DFT results

VGeAs in P4/nmm, No. 129; DFT-r2SCAN; mean Bader basin volume (V) 10.2 Å³; mean Bader basin volume (Ge) 15.8 Å³; mean Bader basin volume (As) 19.6 Å³
Ga₂TiSc in P4/mmm, No. 123; DFT-r2SCAN; mean Bader basin volume (Sc) 12.1 Å³; mean Bader basin volume (Ti) 12.3 Å³; mean Bader basin volume (Ga) 21.6 Å³
Zn₃AgSc₂ in Fmmm, No. 69; DFT-r2SCAN; mean Bader basin volume (Sc) 11.9 Å³; mean Bader basin volume (Ag) 23.8 Å³; mean Bader basin volume (Zn) 19.3 Å³
ZnTe in Pmmn, No. 59; r²SCAN+rVV10; mean Bader basin volume (Zn) 17.1 Å³; mean Bader basin volume (Te) 42.7 Å³
Pb₂Mn₃H₂P₄O₁₆ in P2₁/c, No. 14; r²SCAN+U; mean Bader basin volume (Pb) 22.4 Å³; mean Bader basin volume (Mn) 10.4 Å³; mean Bader basin volume (H) 1.1 Å³; mean Bader basin volume (P) 2.8 Å³; mean Bader basin volume (O) 15.2 Å³
ZrKCsCl₆ in P-31c, No. 163; r²SCAN+rVV10; mean Bader basin volume (Cs) 39.1 Å³; mean Bader basin volume (K) 21.9 Å³; mean Bader basin volume (Zr) 11.6 Å³; mean Bader basin volume (Cl) 35.7 Å³
Sn₂Ni₂La in P4/nmm, No. 129; DFT-r2SCAN; mean Bader basin volume (La) 22.4 Å³; mean Bader basin volume (Ni) 16.7 Å³; mean Bader basin volume (Sn) 22.9 Å³
Ga₂AuY₅ in I4/mcm, No. 140; DFT-r2SCAN; mean Bader basin volume (Y) 19.6 Å³; mean Bader basin volume (Au) 44.9 Å³; mean Bader basin volume (Ga) 31.8 Å³
WBa₃O₅I₂ in Cmcm, No. 63; DFT-r2SCAN; mean Bader basin volume (Ba) 26.6 Å³; mean Bader basin volume (W) 10.3 Å³; mean Bader basin volume (O) 16.5 Å³; mean Bader basin volume (I) 47.9 Å³
AlCoNi₂ in F-43m, No. 216; DFT-r2SCAN; mean Bader basin volume (Ni) 12.8 Å³; mean Bader basin volume (Co) 13.8 Å³; mean Bader basin volume (Al) 5.5 Å³
Al₄In₂O₉ in P-3c1, No. 165; DFT-r2SCAN; mean Bader basin volume (In) 11.1 Å³; mean Bader basin volume (Al) 3.3 Å³; mean Bader basin volume (O) 12.4 Å³
CoFe₃ in Cmme, No. 67; DFT-r2SCAN; mean Bader basin volume (Fe) 11.6 Å³; mean Bader basin volume (Co) 11.5 Å³